Computed values

cubic YHfInGa intermetallic (F-43m) was studied in SOGGA, where its ΔH<sub>f</sub> equals -0.32 eV per atom. Within GGA-PBEsol, SrBi2HfO6 (R3) (at 9 GPa) is found to have a V/N of 14.1 Å^3/atom. ZrCuSn (P63mc) was studied in GGA-PBEsol, where its V/N equals 18.3 Å^3/atom. Within TPSS, cubic CaMgIn<sub>2</sub> intermetallic (Fm-3m) is found to have a ΔH<sub>f</sub> of -0.32 eV per atom. Within r²SCAN, cubic calcium lutetium oxide (CaLu<sub>2</sub>O<sub>4</sub>) (Fd-3m) is found to have a lowest ω<sub>opt</sub>(Γ) (< 0 if imaginary) of 73.39 1/cm, a directionally averaged lattice thermal conductivity κ<sub>L</sub> at room temperature of 14.65 W/m-K and an isotropic average of the lattice thermal conductivity tensor at room temperature in the absence of isotopic disorder of 14.67 W/m-K. orthorhombic Sc<sub>3</sub>As<sub>2</sub>S (Immm) (-3% biaxial strain in the (100) plane, other dimensions held) was studied in rSCAN (remark: doubtful: the average over energy may be far from the value at the Fermi level itself, and can even change the other way), where its DOS near E<sub>F</sub> (about ±0.2 eV) equals 0.274 states/eV per atom. Within r²SCAN, rhombohedral RbBiSeTe (R3m) is found to have a lowest ω<sub>opt</sub>(Γ) (< 0 if imaginary) of 49.09 1/cm, a directionally averaged lattice thermal conductivity κ<sub>L</sub> at room temperature of 1.178 W/m-K, a 300 K lattice thermal conductivity (LTC) transverse to the c axis of 1.279 W/m-K, a lattice contribution to the c-axis thermal conductivity at room temperature of 0.977 W/m-K and an isotropic average of the lattice thermal conductivity tensor at room temperature in the absence of isotopic disorder of 1.180 W/m-K. Experimentally, unstrained Li2SnO3 (β, C2/c) has a density of 4.98 g/cm³ (single crystal, X-ray density, X-ray diffraction). Within HSE, orthorhombic Li<sub>2</sub>SnO<sub>3</sub> (lithium stannate) (Cmmm) (+1.2% uniaxial strain along [100]) is found to have an a-axis lattice constant of 4.197 Å, a unit-cell parameter b of 9.465 Å, a lattice parameter c of 3.126 Å, a theoretical density of 4.830 g/cc, a mean NN distance of 1.983 Å and a smallest first-neighbour distance of oxygen of 1.935 Å. Within r²SCAN, hexagonal molybdenum tin nitride (Mo<sub>2</sub>SnN) (P6<sub>3</sub>/mmc) is found to have a V/N of 14.8 Å^3/atom. rhombohedral ordered Sn<sub>0.6</sub>Si<sub>0.3</sub>Ge<sub>0.1</sub> (R3m) (at 4.5 GPa) was studied in PBE0, where its computed band gap equals 0.94 eV. Within r²SCAN, tetragonal barium copper oxide (BaCu<sub>2</sub>O<sub>2</sub>) (I4<sub>1</sub>/amd) (at 6 GPa) is found to have a ΔV/V of -6.824 %. tetragonal Ti<sub>3</sub>TaIn<sub>2</sub> intermetallic (P4/mmm) was studied in PET-MAD-S 1.6 (machine-learned potential) (remark: without LO-TO splitting), where its highest phonon wavenumber at q = 0 (without LO–TO splitting) equals 227 1/cm. Within r²SCAN, A15 Mo<sub>3</sub>Al (Pm-3n) is found to have an electron-phonon coupling strength λ of 0.331 and an electronic mean free path at room temperature of 7.103 nm. Within rev-vdW-DF2+U, rhombohedral potassium lanthanum iron oxide (KLa<sub>2</sub>FeO<sub>6</sub>) (R-3) is found to have a net magnetization of 0.30 μ_B/atom. Within SOGGA, hexagonal ZrWSe<sub>2</sub>Te<sub>2</sub> (P-6m2) is found to have a DOS near E<sub>F</sub> (about ±0.2 eV) of 0.708 states/eV per atom. tetragonal ScZnGa<sub>5</sub> intermetallic (P4/mmm) was studied in GGA-PBEsol, where its intrinsic resistivity at 300 K equals 21.8 uOhm cm. Within GGA-PBEsol, YLuLi₂Se₄ (P2/m) is found to have a V/N of 21.8 Å^3/atom. Within DFT-LDA, tetragonal NbPd<sub>4</sub> intermetallic (I4/m) (remark: doubtful: it includes the strain energy of another functional's geometry) is found to have a ΔH<sub>f</sub> of -0.38 eV per atom. cubic yttrium silver silicide (Y<sub>2</sub>AgSi) (Fm-3m) was studied in LDA+SOC, where its computed band gap equals 0.00 eV. Within HISS, orthorhombic La<sub>3</sub>As<sub>2</sub>Se (Immm) (on the lattice of La3As2S) is found to have a DOS near E<sub>F</sub> (about ±0.2 eV) of 0.229 states/eV per atom. perovskite Ti<sub>3</sub>AlC was studied in r²SCAN, where its V/N equals 14.5 Å^3/atom. Within DFT-LDA, rhombohedral ordered Mg<sub>0.5</sub>Hg<sub>0.5</sub>O (R-3m) is found to have a lowest ω<sub>opt</sub>(Γ) (< 0 if imaginary) of 136.8 1/cm. In experiments on unstrained NbRh (L1_0, P4/mmm), the band gap is 0 eV (a metal, no gap). cubic NbRh intermetallic (Pm-3m) (on the lattice of MnRh) was studied in DFT-LDA, where its computed band gap equals 0.00 eV. Within HISS, tetragonal In<sub>2</sub>Ga<sub>2</sub>SbAs<sub>3</sub> (P4mm) is found to have a DOS near E<sub>F</sub> (about ±0.4 eV) of 0.276 states/eV per atom. rhombohedral SnP (tin monophosphide) (R3m) was studied in DFT-LDA, where its V/N equals 25.0 Å^3/atom. Within GGA-PBEsol, tetragonal TlNbO<sub>3</sub> (thallium niobate) (P4mm) (remark: doubtful: it relaxed to a cell whose proportions differ from the given one's by over 8%) is found to have a ΔH<sub>f</sub> of -2.12 eV per atom. Hf2Mn3Ir (R-3m) (-3% biaxial strain in the (11-20) plane) was studied in HSE (remark: not the ground state), where its DOS near E<sub>F</sub> (about ±0.2 eV) equals 0.370 states/eV per atom, its spin polarisation of the electronic states near the Fermi level equals 5.01 % and its maximum atom-resolved spin moment equals 3.686 μ_B. Within GGA-PBEsol, cubic zinc nickel hydride (ZnNiH<sub>3</sub>) (Pm-3m) is found to have a V/N of 7.0 Å^3/atom. SrCuTeF (P4/nmm) (-2.4% uniaxial strain along [100]) was studied in r2SCAN+SOC, where its computed band gap equals 1.71 eV. Experiment gives MgTe (wurtzite, P63mc) a density of 3.86 g/cm³ (calculated density). Within r²SCAN, tetragonal MgTe (magnesium telluride) (P4<sub>2</sub>/mnm) is found to have a theoretical density of 3.579 g/cc, a mean NN distance of 2.782 Å, an a-axis lattice constant of 7.794 Å, a lattice parameter c of 4.641 Å and a mean Te-site bond distance (CN = 4) of 2.799 Å. Within HSE, monoclinic beryllium zinc cadmium telluride (Be<sub>2</sub>ZnCdTe<sub>4</sub>) (Pc) is found to have a lowest ω<sub>opt</sub>(Γ) (< 0 if imaginary) of 44.18 1/cm. D019 Ti3Sn (P63/mmc) was studied in PET-OMat-S (machine-learned potential), where its V/N equals 18.0 Å^3/atom.